When vacancy-ordered double perovskite potassium hexabromopalladate is calculated with r²SCAN+rVV10, the ρ is 4.18 g/cm3 and the E_coh is 2.79 eV/atom. When LuAgZnTe₃ (space group R3m, no. 160) is calculated with r²SCAN+rVV10, the ρ is 6.84 g/cm3, the formation energy ΔEcp relative to the most competing phases is 32 meV/atom and the E_coh is 3.64 eV/atom. When Ni₃Cr₂O₈ (space group R3̄m, no. 166) is calculated with r²SCAN+U, the ρ is 4.96 g/cm3 and the density of states at the Fermi level is 0.201 per eV per atom. We ran r²SCAN on HfCrB₄ (space group Cmmm, no. 65) and found that its ρ is 8.54 g/cm3, its E_coh is 6.46 eV/atom and its density of states at the Fermi level is 0.24 per eV per atom. We ran PBE on AlSiN₂H (space group Pca2₁, no. 29) and found that its ρ is 2.22 g/cm3, its formation energy ΔEcp relative to the most competing phases is 40 meV/atom and its E_coh is 5.04 eV/atom. We ran r²SCAN on calcium hexafluoroplatinate(IV) (CaPtF₆) (space group R3̄, no. 148) and found that its ρ is 4.95 g/cm3, its formation energy ΔEcp relative to the most competing phases is -96 meV/atom and its E_coh is 4.22 eV/atom. As measured, it has a density of 4.86 g/cm³ (LiSbF6 type, powder). We ran r²SCAN+U on CrNbOF5 (space group P1) and found that its ρ is 3.48 g/cm3 and its formation energy ΔEcp relative to the most competing phases is 17 meV/atom. When Mn4Rh5As (space group P4/m) is calculated with r²SCAN, the ρ is 9.56 g/cm3, the E_coh is 4.77 eV/atom and the density of states at the Fermi level is 0.331 per eV per atom.